Calculated properties

formula & space group & system & functional & remark & result \\
\hline
the reaction Si3H8* → SiH3SiHSiH3* + H* on Si-terminated CoSi2(111) precovered with 9.0 Cl per nm² & - & 1.12 nm² cell & rev-vdW-DF2 & not checked against measurements; the surface itself rearranges; the layer rearranges into a higher form than its reference, and a lower one may exist; may include a further rebuilding of the surface & reaction energy for separately adsorbed reactants and products 0.99 eV \\
hydroxylated β-Ga2O3(010) surface (5.8 terminal OH nm⁻², 5.8 bridging OH nm⁻²) & - & reaction O-H* + O-ZnEt* → (O)2Zn* + C2H6 (later ligand exchange; following O-H* + ZnEt2 → O-ZnEt* + C2H6; the grafted Zn is bonded to one O and two OH of the surface), in-plane supercell area 1.37 nm² & HSE06-D3(BJ)//r²SCAN+rVV10 & not checked against measurements & reaction energy with products at infinite separation -0.01 eV; energy of reaction to the adsorbed products (desorption not included) -0.36 eV; desorption energy E_des (gaseous product) 0.35 eV \\
SiH2Cl2* scission to SiH2Cl* + Cl* on Si-terminated IrSi (011) (axis convention b < a < c) precovered by 5.1 F nm⁻² & - & slab cell with a surface area of 1.57 nm² & optB88-vdW//rev-vdW-DF2 & the same calculation in rev-vdW-DF2 missed its lab check on clean surfaces' barriers; only an estimate, as no saddle converged & Ea of the reverse step, with the products adsorbed apart as the reference 1.12 eV \\
AlNb3 & Pm-3n & unsupported (100) film with a thickness of 1.76 nm, made, 13 atomic planes, Al/Nb termination top and bottom, 300 K, I ∥ less conductive in-plane <100> axis & PBEsol + non-self-consistent spin-orbit coupling on rescaled r²SCAN geometries & not checked against measurements; functionals differ widely on its moments & ballistic-limit G/W 9.19 G₀/nm; ballistic conductance normalised to cross-sectional area 0.409 ×10¹⁵ S/m²; conductance per unit cross section relative to bulk in the ballistic limit 0.452; σ/σ_bulk (same constant τ) 0.277 \\
Sr-substituted polar orthorhombic Hf0.5Zr0.5O2 with Sr on 3.12% of cation sites, having compensating vacancies on 1.56% and uncompensated vacancies on 1.56% of its O sites & - & zero external stress, random alloy modelled by one Zr16Hf15SrO62 SQS & HSE06 & not checked against measurements & cell parameter a 5.251 Å; b-axis lattice parameter 5.058 Å; unit-cell dimension along the c axis 5.098 Å \\
orthorhombic Hf0.5Zr0.5O2 MIM structure with W(001) electrodes & - & W atom (bonded to 1 H at 1.85 Å and 10 W at 2.70 to 3.24 Å; bonded to the added H; 3.1 Å into the electrode from the electrode's outer plane that the polarization points towards) at interstitial H (3.0 Å into the electrode from the electrode's outer plane that the polarization points towards) in a stack & r2SCAN & one small model of the interface & ground-state Bader charge of W 0.12 e \\
Mo & Im-3m & ordered alloy formed by replacing 1 out of every 16 Mo atoms with Y, Mo15Y cell in Pm-3m, no net charge, uniaxial-stress tension in [100], other stress components zero & PBEsol & not checked against measurements; earlier instabilities weren't tested & ideal strength in tension (first peak of the true stress vs. strain curve) 24.6 GPa; critical engineering strain εc at peak tensile stress 12.5 %; solute-induced relative change in the host's ideal strength in tension -18.4 % \\
GaN & - & N-site P neighboring an interstitial F atom, spin state with total moment 0 μB for defect charge +3 and 1 μB for defect charge +2, metastable form of the defect at charge +2 & DD-r²SCAN & it has rearranged away from the named sites; one charge is never the lowest (negative U); such barriers missed their lab check, and real ones can be far lower & hole capture barrier Eb (classical, CCD, initial charge state q = +2) 0.57 eV \\